First-principles data

Formula	Space group	Theory	Remark	Theoretical bandgap energy [eV]	measured
Cr2F3O	C2/c	r2SCAN+U	-	1.03	-
Ba2CuHgO4	P4/mmm	DFT-HSE06	-	1.98	-
Se4Sn2Th	I-42d	r2SCAN+rVV10	-	1.16	-
triclinic CeO14P5	-	DFT-r2SCAN	-	1.00	-
TiSnS3	Pnma	DFT-HSE06	-	0.00	-
CoOTl8	P4/nmm	DFT-r2SCAN	-	0.00	-
Cl2O2U	Pnma	DFT-PBE	-	1.80	-
CsH2In	Cmcm	DFT-HSE06	-	1.37	-
Br4CaCs2	I4/mmm	DFT-HSE06	-	5.51	-
RbLi3TiS4	R3m	r2SCANh	-	3.87	-
B4Fe2Nd3Ni9	P6/mmm	DFT-r2SCAN	4f levels left out	0.00	-
F6RbTa	Fm-3m	DFT-HSE06	-	8.79	-
Rb2SrMgP2	Ibam	DFT-HSE06	-	1.90	-
RbAl(SeO4)2	P-3m1	DFT-HSE06	-	5.23	-
Br3PSr3	Pm-3m	DD-RSH-CAM with spin-orbit coupling	-	3.03	-
rocksalt BrTl	Fm-3m	vdW-DF-cx	-	2.00	BrTl (CsCl type, Pm-3m): band gap = 2.68 eV (indirect)